Cu$_{2}$BaO$_{2}$(100) slab (space group I4$_{1}$/amd) by r2SCAN+U => IP 3.8 eV
Ca$_{2}$PF (space group I4$_{1}$/amd) by r²SCAN => formation energy -2.3 eV atom⁻¹
CaHf(BO3)2 (space group R-3) by r²SCAN => bulk elastic modulus 125 GPa
PdNa$_{2}$Se$_{2}$ (space group Cmc2$_{1}$) by r²SCAN => ρ 4.58 g/cm3, energy relative to the most stable decomposition products -38 meV per atom, cohesive energy (E$_{coh}$) 3.21 eV atom⁻¹
PuHo$_{6}$O$_{12}$ (space group R$\bar{3}$) by Meep, on r2SCAN with the gap of HSE06 => wire-grid extinction ratio (ER) at λ = 248 nm 7.1 dB, WGP transmittance at 248 nm 75 %
As$_{2}$OSe$_{2}$ (space group P$\bar{1}$) by perturbation theory (r2SCAN) => ε$_{inf}$ specified in the AMSET settings 8.4
Zn$_{2}$SiS$_{4}$ (space group I$\bar{4}$2m) by r²SCAN => BTE-calculated LTC along the a axis at 300 K using r2SCAN 11.76 W m⁻¹ K⁻¹, κ$_{L}$ along b at 300 K (r2SCAN, phonon BTE) 11.76 W m⁻¹ K⁻¹, c-axis phonon thermal conductivity κ$_{ph}$ at T = 300 K (Boltzmann transport equation, r²SCAN meta-GGA) 16.40 W m⁻¹ K⁻¹, phonon MFP at 50% of cumulative κ$_{L}$ at 300 K from the Boltzmann transport equation with r2SCAN 176.3 nm, isotope-pure κ$_{ph}$ at T = 300 K, averaged over directions (BTE, r2SCAN) 13.85 W m⁻¹ K⁻¹, 4-phonon to total scattering rate ratio for heat-carrying modes (phonon BTE, r2SCAN, 300 K) 10.7 %
ZnAgCa (space group C2/m) by r²SCAN => formation energy -0.3 eV atom⁻¹
CdGeO$_{3}$ ilmenite (space group R$\bar{3}$) by HSE06 => formation energy -1.5 eV atom⁻¹
Bi$_{3}$SbTe$_{6}$ (space group P2$_{1}$/m) by HSE06 => calculated band gap E$_{g}$ 0.9 eV
ordered CdSn$_{0.5}$Si$_{0.5}$P$_{2}$ (space group I$\bar{4}$) by r²SCAN => shear modulus μ 36 GPa, E 93 GPa
Be$_{2}$CaN$_{2}$(103) slab (space group I4/mcm) by r2SCAN+rVV10 => surface formation energy 1.4 J/m2